Simulation summary

| formula | symmetry | theory | difference between the direct and fundamental band gaps (HSE06+SOC) [eV] | Eg(HSE06) − Eg(HSE06+SOC) [eV] |
|---|---|---|---|---|
| Li4BaSrTe4 | P2/m | HSE06 with spin-orbit coupling | 0.04 | 0.29 |
| LiBaBi | P63/mmc | HSE06 with spin-orbit coupling | 0.03 | 0.61 |